DFT results

Q: What does r2SCAN give for K2LaYO4 (space group No. 10) (+3.38% shear strain between [010] and [001])?
A: The energy relative to the unstrained cell is 2.057 meV/atom and the shear stress is 1.126 GPa.

Task: estimate the r2SCAN result for rock-salt calcia (+3% uniaxial strain along [110]).
Answer: energy relative to the unstrained cell 7.046 meV/atom and uniaxial stress, positive in tension 5.539 GPa

Q: What does AM05 give for zirconium orthogermanate (space group No. 65) (+0.8% biaxial strain in the (010) plane)?
A: The energy relative to the unstrained cell is 2.621 meV/atom and the mean in-plane stress, positive in tension is 4.920 GPa.

Task: estimate the r2SCAN result for zinc-blende beryllium sulphide (-1% biaxial strain in the (111) plane).
Answer: energy relative to the unstrained cell 2.281 meV/atom and mean in-plane stress, positive in tension -2.462 GPa

Task: estimate the MACE-MPA-0 (machine-learned potential) result for Mg2Zn2S3Te (space group No. 38) (-3.6% uniaxial strain along [010], other dimensions held).
Answer: energy relative to the unstrained cell 9.143 meV/atom and uniaxial stress, positive in tension -3.478 GPa

Task: estimate the MACE-MPA-0 (machine-learned potential) result for Ti2VMoN2 (space group No. 44) (-3% uniaxial strain along [001]).
Answer: energy relative to the unstrained cell 3.555 meV/atom and uniaxial stress, positive in tension -3.005 GPa

Task: estimate the PET-OMAD-S+D3(BJ) (machine-learned potential) result for zinc-blende InSb (space group F-43m) (-2% uniaxial strain along [110]).
Answer: energy relative to the unstrained cell 2.540 meV/atom and uniaxial stress, positive in tension -1.215 GPa

Q: What does MACE-MPA-0 (machine-learned potential) give for TiNiGa (space group No. 189) (+1% biaxial strain in the (10-10) plane)?
A: The energy relative to the unstrained cell is 1.645 meV/atom and the mean in-plane stress, positive in tension is 1.853 GPa.